According to r2SCAN, MgLa$_3$Y$_2$ (P4/mmm) ([110] axis strained uniaxially by -1.5%) (remark: doubtful: it relaxed to a cell whose proportions differ from the given one's by over 8%) has a calculated band gap of 0.00 eV.